DFT results

| Compound | Space group | Theory | Result | experimental value |
|---|---|---|---|---|
| Tl2Au4Se3 | Pmmn | r2SCAN+rVV10 | ρ 10.58 g cm⁻³; signed distance to the hull of all other phases (positive above) -9 meV atom⁻¹; E_coh 3.36 eV per atom | - |
| Li₃Ga₃(BO₃)₄ | No. 220 | DFT-r2SCAN | ρ 2.74 g cm⁻³; signed distance to the hull of all other phases (positive above) 52 meV atom⁻¹; E_coh 5.64 eV per atom | - |
| Na2CuCl2F2 | I4/mmm | r2SCAN+rVV10 | ρ 3.22 g cm⁻³; signed distance to the hull of all other phases (positive above) 42 meV atom⁻¹; E_coh 3.55 eV per atom; total density of states (TDOS) at E_F 0.15 per eV per atom | - |
| HfWN₂ | No. 194 | DFT-r2SCAN | ρ 14.90 g cm⁻³; E_coh 6.93 eV per atom; total density of states (TDOS) at E_F 0.184 per eV per atom | - |
| CaMn₄Pd₃O₁₂ | No. 204 | DFT-PBE | ρ 6.39 g cm⁻³; E_coh 4.69 eV per atom | - |
| Sc₂TiCo₂ | No. 139 | DFT-PBE | ρ 5.13 g cm⁻³; signed distance to the hull of all other phases (positive above) 26 meV atom⁻¹; E_coh 5.01 eV per atom; total density of states (TDOS) at E_F 0.93 per eV per atom | - |
| zinc-blende beryllium selenide | - | DFT-r2SCAN | ρ 4.25 g cm⁻³; signed distance to the hull of all other phases (positive above) -939 meV atom⁻¹; E_coh 4.10 eV per atom | density = 4.315 g/cm³ (sphalerite), cohesive energy = 725 kJ/mol, or 3.76 eV per atom (heats of formation) |
| LiBa(BF4)F2 | P21 | DFT-PBE | ρ 3.65 g cm⁻³; signed distance to the hull of all other phases (positive above) 53 meV atom⁻¹; E_coh 5.09 eV per atom | - |
| YScPt₂ | No. 57 | DFT-r2SCAN | ρ 10.71 g cm⁻³; signed distance to the hull of all other phases (positive above) 25 meV atom⁻¹; E_coh 6.18 eV per atom; total density of states (TDOS) at E_F 0.72 per eV per atom | - |
| Sr₂GaPaO₆ | No. 14 | DFT-r2SCAN | ρ 6.90 g cm⁻³; signed distance to the hull of all other phases (positive above) 29 meV atom⁻¹; E_coh 6.17 eV per atom | - |
| hexagonal Na3P | P63/mmc | DFT-PBE | ρ 1.75 g cm⁻³; E_coh 2.04 eV per atom | density = 1.74 g/cm³ (hexagonal, calculated density) |
| Gd₅Ni₃ | No. 193 | DFT-PBE | ρ 8.62 g cm⁻³; signed distance to the hull of all other phases (positive above) 54 meV atom⁻¹; E_coh 4.35 eV per atom; total density of states (TDOS) at E_F 1.07 per eV per atom | - |